Computed values

LaCoPdSi2 in I-4m2 / PET-OMat-S (machine-learned potential) (remark: without LO-TO splitting) / maximum zone-center phonon frequency (no LO-TO splitting): 341 cm^-1
rhombohedral Bi in R-3m, -1.5% biaxial strain in the (0001) plane, other dimensions held / vdW-DF (remark: without LO-TO splitting) / maximum zone-center phonon frequency (no LO-TO splitting): 115 cm^-1; vs experiment: unstrained Bi (rhombohedral, R-3m): highest zone-centre phonon 100 cm⁻¹ (inelastic neutron scattering)